DFT results

## BaPt2InSn (P21/m)
DFT (r2SCAN) results
worst-axis resistivity scaling figure of merit ρ0 × λ: 27.3 ×10⁻¹⁶ Ω m²

## Sc4CoGa3 (P4/mmm)
DFT (r2SCAN) results
worst-axis resistivity scaling figure of merit ρ0 × λ: 168 ×10⁻¹⁶ Ω m²

## SrIn6Ga2 (P4/mmm)
DFT (r2SCAN) results
worst-axis resistivity scaling figure of merit ρ0 × λ: 17.9 ×10⁻¹⁶ Ω m²

## Co2In2Ga (Immm)
DFT (r2SCAN) results
worst-axis resistivity scaling figure of merit ρ0 × λ: 20.0 ×10⁻¹⁶ Ω m²
spin polarization of the current: 65 %